[r2SCAN+DMFT at 600 K with a fixed double counting, paramagnetic] Fe2RuPd in Fm-3m, double counting: fixed, bands: r2scan, kelvin: 600: PM-state E_gap (DMFT) = 0.0 eV, largest long-lived local moment of the paramagnet along a single axis from dynamical mean-field theory = 2.57 Bohr magnetons, maximum instantaneous local moment along a single axis (DMFT) = 2.81 Bohr magnetons
[r2SCAN+DMFT at 600 K with a fixed double counting, paramagnetic] LiTi(CN2)2 in No. 166, double counting: fixed, bands: r2scan, kelvin: 600: PM-state E_gap (DMFT) = 0.0 eV, largest long-lived local moment of the paramagnet along a single axis from dynamical mean-field theory = 0.43 Bohr magnetons, maximum instantaneous local moment along a single axis (DMFT) = 1.45 Bohr magnetons
[r2SCAN+DMFT at 600 K with a fixed double counting, paramagnetic] Hf3Mn2GaN in No. 227, double counting: fixed, bands: r2scan, kelvin: 600: PM-state E_gap (DMFT) = 0.0 eV, effective mass enhancement from dynamical mean-field theory = 1.50, DMFT Sommerfeld coefficient per mole of formula units = 17.5 mJ/(mol K²), largest long-lived local moment of the paramagnet along a single axis from dynamical mean-field theory = 0.80 Bohr magnetons, maximum instantaneous local moment along a single axis (DMFT) = 2.20 Bohr magnetons
[r2SCAN+DMFT at 600 K with a fixed double counting, paramagnetic] Y3FeNi in No. 12, double counting: fixed, bands: r2scan, kelvin: 600: PM-state E_gap (DMFT) = 0.0 eV, effective mass enhancement from dynamical mean-field theory = 1.17, DMFT Sommerfeld coefficient per mole of formula units = 16.8 mJ/(mol K²), largest long-lived local moment of the paramagnet along a single axis from dynamical mean-field theory = 0.36 Bohr magnetons, maximum instantaneous local moment along a single axis (DMFT) = 1.79 Bohr magnetons
[PBEsol+DMFT at 600 K with a fixed double counting, paramagnetic] FeSn4 in No. 123: PM-state E_gap (DMFT) = 0.0 eV, effective mass enhancement from dynamical mean-field theory = 2.40, DMFT Sommerfeld coefficient per mole of formula units = 29.4 mJ/(mol K²), maximum instantaneous local moment along a single axis (DMFT) = 2.06 Bohr magnetons, largest long-lived local moment of the paramagnet along a single axis from dynamical mean-field theory = 1.28 Bohr magnetons
[PBEsol+DMFT at 600 K with a fixed double counting, paramagnetic] Sr2CoRh in No. 10, double counting: fixed, bands: pbesol, kelvin: 600: PM-state E_gap (DMFT) = 0.0 eV, effective mass enhancement from dynamical mean-field theory = 2.61, DMFT Sommerfeld coefficient per mole of formula units = 41.1 mJ/(mol K²), largest long-lived local moment of the paramagnet along a single axis from dynamical mean-field theory = 1.15 Bohr magnetons, maximum instantaneous local moment along a single axis (DMFT) = 1.65 Bohr magnetons
[PBEsol+DMFT at 600 K with a fixed double counting, paramagnetic] CoTe in No. 194, double counting: fixed, kelvin: 600: PM-state E_gap (DMFT) = 0.0 eV, effective mass enhancement from dynamical mean-field theory = 2.30, DMFT Sommerfeld coefficient per mole of formula units = 10.0 mJ/(mol K²), largest long-lived local moment of the paramagnet along a single axis from dynamical mean-field theory = 0.70 Bohr magnetons, maximum instantaneous local moment along a single axis (DMFT) = 1.51 Bohr magnetons
[PBEsol+DMFT at 600 K with a fixed double counting, paramagnetic] La2FeTiSiN3 in No. 11, double counting: fixed, bands: pbesol, kelvin: 600: PM-state E_gap (DMFT) = 0.0 eV, effective mass enhancement from dynamical mean-field theory = 2.34, DMFT Sommerfeld coefficient per mole of formula units = 23.1 mJ/(mol K²), largest long-lived local moment of the paramagnet along a single axis from dynamical mean-field theory = 1.11 Bohr magnetons, maximum instantaneous local moment along a single axis (DMFT) = 2.01 Bohr magnetons